First-principles data

compound, symmetry, case, functional, result
MgCd6ZnS8, P-42m, "neutral Mg-on-Cd antisite (site 1 of 3), 32-atom cell, from the pure elements", MACE-MPA-0 (machine-learned potential), formation energy -1.51 eV
Hf3ZrNi4Ga2Sb2, #5, -, DFT-HSE06, density 9.799 g/cm³; mean distance to the nearest neighbour 2.544 Å; lattice constant a 8.420 Å; lattice constant b 11.89 Å; lattice constant c 5.954 Å; β of the conventional cell 135.0 °
SrScP, P4/nmm, "(100) surface, 22.9 Å film", r²SCAN+SOC, surface energy 0.85 J/m²
(10-10) La3IrNi2Sn3 surface, #189, 19.2 Å film, DFT-r2SCAN, mean distance to the nearest neighbour 2.829 Å; distance between the film's outermost nuclei 17.96 Å; shortest distance between two atoms 2.628 Å